Calculated properties

initially bare GaN(10-10), after adsorbing 8.1 H per nm², reaction H(g) → H(surface), 0.99 nm² cell; HSE06//r2SCAN+rVV10 (remark: not checked against measurements); coverage-averaged reaction energy, 0 → this coverage -3.24 eV
AlN, Sc_{Al}–Hf_{Al}, charge -1, spin 1, about Cs symmetry, nucleus: Al with 4 N at 1.84 to 1.89 Å, 3.24 Å from the atom with the most spin, mean of 2 alike; HSE06; quadrupole coupling constant CQ(²⁷Al) 2.71 MHz; quadrupolar asymmetry parameter ηQ 0.80; N↑ − N↓ in the atom's Voronoi cell 0.011 electrons; s contribution to the site's PAW-sphere spin magnetisation 0.003 electrons; p-projected spin magnetization within the atom's PAW sphere 0.004 electrons; integrated d spin density inside the atomic PAW sphere 0.001 electrons